First-principles data

Within rev-vdW-DF2, CH₂CHCH₂-precovered Ru(0001) (2.9 CH₂CHCH₂ per nm²) with adsorbed CH₃CH₂I (1.02 nm² of surface per periodic cell) is found to have a shortest bond from adsorbate I to surface Ru of 2.74 Å, a longest C-H bond length within the adsorbate of 1.11 Å, a C-C bond length within the adsorbate of 1.50 Å and a C-I bond length within the adsorbate of 2.37 Å.